Calculated properties

r²SCAN predicts that AgAuIn2 in P21/c (2 + 2 superlattice) has an Au–neighbour distance averaged over the 8 closest atoms of 2.887 angstrom and an Ag–neighbour distance averaged over the 8 closest atoms of 2.908 angstrom.